* the aqueous cleavage of the Si-Si bond of SiH2(OH)-SiH3 (a cluster model of silicon) by HF, 3 further explicit waters, etchant at 1 mol/L, associative path: r2SCAN-D4/SMD//B3LYP-D4 (remark: this method missed its lab check; in ωB97M-V/SMD it lies below a neighboring minimum, so is no barrier from that side) Gibbs free energy of the first transition state (Si-F bond formation and 2 H transfers) relative to the separated reactants at 25 °C 46.6 kJ/mol, relative free energy of TS3 (3 H transfers, 25 °C, isolated reactants = 0) 58.5 kJ/mol
* InP, Ag_i, under the most favourable growth conditions for the dopant, Δμ_Ag = 0 eV relative to the elemental phase: r2SCAN+rVV10 with HSE06 band edges + a hydrogenic model with r2SCAN's band mass (remark: a lower state may be missing; not checked against measurements) charge-state 0 formation energy (E_F at the VB maximum) 1.98 eV
* interstitial N at the (113) twin boundary in C54 TiSi2, 2.79 solute atoms per nm², with a the shortest axis and c the longest: LAK + Landauer transport (remark: the same calculation in r2SCAN missed its lab check on pure metals' clean boundaries; may not be converged) solute contribution to the specific grain boundary resistance 0.3 fΩ m², area-specific resistance 1.96 fΩ m², mean electron reflectivity 54.1 %, Landauer conductance divided by cross-sectional area 0.2768 ×10¹⁵ S/m²
* a-In-Ga-Zn-O (In:Ga:Zn = 1:3:6) containing an F_i defect, fluoride site at q = -1, F–Zn bond lengths 2.00, 2.19 and 2.26 Å, E_F at the CBM, referenced to ½F2: DD-PBE0 (remark: a learned potential made the glass; not checked against measurements; one site in one model) charged-state formation energy (q = -1) -3.79 eV
* bare Co(0001), reaction CoCp2 → Co(C5H5)* + C5H5* (CoCp2 = bis(cyclopentadienyl)cobalt) at a full inhibitor layer of aniline (bound by aniline → C6H6N* + ½ H2; 2.0 per nm²), 1.47 nm² cell: r2SCAN+rVV10 (remark: not checked against measurements; a surface atom is drawn up, over an unknown barrier; from a constrained structure, not a true saddle; the true top may be higher) saddle-point energy relative to the isolated reactants 1.68 eV, activation energy from the adsorbed state 2.41 eV, ΔE‡ shift of the TS level by the inhibitor (inhibited − uninhibited, best site on each) 2.86 eV
* non-crystalline In–Ga–Zn oxide with [In]:[Ga]:[Zn] = 3:2:1, O atom (bonded to 2 In and 2 Ga; 3.06 Å from the defect) at interstitial H (charge +1; as a hydroxyl; nearest metals In at 2.4 Å, In at 2.6 Å, Ga at 2.6 Å, Ga at 2.6 Å and Zn at 2.7 Å): r²SCAN (remark: such values missed their lab check; a learned potential made the glass) ¹⁷O quadrupolar coupling constant C_Q 3.32 MHz, quadrupole asymmetry parameter η 0.66
* gas-phase reaction Sc(OtBu)3 + H2O → Sc(OH)(OtBu)2 + tBuOH: ωB97M-V//PBE0-D3(BJ) (remark: not checked against measurements; the saddle lies below the separated products; the reactants first form a complex; the barrier from the reactants' complex may be much higher) enthalpy of activation at 298 K (one step, relative to separated reactants) -75.7 kJ/mol, single-step activation free energy from separated reactants at 298 K and 1 bar -20 kJ/mol, single-step activation free energy from separated reactants at 500 K and 1 bar 18 kJ/mol, single-step activation free energy from separated reactants at 700 K and 1 bar 55 kJ/mol
* inward diffusion of H at the Cu(111) surface, the most weakly bound atom of an adsorbed layer of 15.8 H atoms/nm² (8 per cell), with the others left on the surface, from its most stable site up to 2.15 Å deep to that 2.15 to 4.3 Å deep, no tunneling: rev-vdW-DF2 + harmonic transition-state theory (remark: not checked against measurements; metastable, as a structure with another adatom moved lies lower; the saddle leads to a state with another adatom moved) log₁₀(k/s⁻¹) at 200 °C 10.6, log₁₀(k/s⁻¹) at 300 °C 11.1, log₁₀(k/s⁻¹) at 400 °C 11.3
* rock salt-type Al0.67Sc0.33N:Ga (16.7% of cations), fully relaxed, single Al24Sc16Ga8N48 SQS: HSE06 on r2SCAN+rVV10 geometries (remark: this method missed its lab check) computed bandgap energy (counting any defect levels) 2.68 eV
* low-density a-InGaZnO4 (ρ = 5.24 g/cm³), O atom (bonded to 2 Ga and 1 Zn; 2.71 Å from the defect) at an O vacancy holding one H (charge +1; as H on metal; the missing O was bonded to 2 In and 1 Zn; nearest metals In at 2.0 Å, In at 2.1 Å, Zn at 2.2 Å, Zn at 3.1 Å and Ga at 3.2 Å): LAK on r2SCAN geometries (remark: such values missed their lab check; a learned potential made the glass) ¹⁷O quadrupolar coupling constant C_Q 3.72 MHz
* amorphous SiOCN with 11% H (modelled as Si40O40N18C10H14), one CO molecule, at one cell's lowest site, centred 3.09 Å from the nearest atom of the undisturbed glass, closest contact C to H 2.60 Å, at rest: r2SCAN+rVV10 (remark: the glass is a bond-switching model; for the intact gas, which may also react with the glass) highest harmonic normal-mode frequency of the gas species with the glass network fixed 2200 1/cm, 2nd highest harmonic vibrational wavenumber of the guest in the rigid glass 130 1/cm, guest harm. vib. freq. (3rd highest, glass fixed) 120 1/cm, ω_harm of the guest (4th highest mode, fixed host) 90 1/cm, ω_harm of the guest (5th highest mode, fixed host) 70 1/cm, ω_harm of the guest (6th highest mode, fixed host) 70 1/cm
* O vacancy near the interface of SiO2 deposited on the polar faces of GaN, depth 3.6 Å in a-SiO2 from interface 1 with the Ga face (0001) of GaN, site with 2 Si neighbours: HSE (remark: one site in one model; a nearby site is lower; a lower state of another sort isn't counted; not converged with the cell's size; this method missed its lab check) effective correlation energy U_eff at charge state +1 -0.44 eV